First-principles data

* AuAsS2 (Cm): r²SCAN+D3(BJ) density 6.174 g/cm³, mean distance to the nearest neighbour 2.218 Å, lattice constant a 11.38 Å, lattice constant b 3.720 Å, lattice constant c 4.389 Å, β of the conventional cell 103.3 °
* In4SeS5 (Cm): r²SCAN+D3(BJ) density 4.959 g/cm³, mean distance to the nearest neighbour 2.531 Å, lattice constant a 18.38 Å, lattice constant b 3.810 Å, lattice constant c 6.723 Å, β of the conventional cell 96.36 °
* Sc4SiO8 (C2/m): r2SCAN density 3.791 g/cm³, mean distance to the nearest neighbour 1.913 Å, lattice constant a 12.65 Å, lattice constant b 3.069 Å, lattice constant c 9.441 Å, β of the conventional cell 126.6 °
* Ga4In3P4As3 (R3m): r2SCAN density 4.874 g/cm³, mean distance to the nearest neighbour 2.453 Å, lattice constant a 4.047 Å, lattice constant c 70.05 Å, mean distance from the Ga site to its 4 nearest neighbours 2.435 Å
* HfSn2SiO8 (Cmmm): r2SCAN density 7.172 g/cm³, mean distance to the nearest neighbour 1.914 Å, lattice constant a 6.521 Å, lattice constant b 6.581 Å, lattice constant c 6.172 Å, mean distance from the Hf site to its 6 nearest neighbours 2.078 Å
* Mg2Cd2ZnS5 (I-4m2): r2SCAN density 3.593 g/cm³, mean distance to the nearest neighbour 2.450 Å, lattice constant a 4.019 Å, lattice constant c 28.56 Å, mean distance from the S site to its 4 nearest neighbours 2.467 Å
* MoSe3 (P21/c): PBEsol density 6.303 g/cm³, mean distance to the nearest neighbour 2.445 Å, lattice constant a 8.623 Å, lattice constant b 8.937 Å, lattice constant c 12.46 Å, β of the conventional cell 133.1 °
* Ca2SrSiCl2 (Immm): r²SCAN+rVV10 density 2.682 g/cm³, mean distance to the nearest neighbour 2.947 Å, lattice constant a 4.269 Å, lattice constant b 6.021 Å, lattice constant c 12.85 Å, mean distance from the Ca site to its 2 nearest neighbours 2.864 Å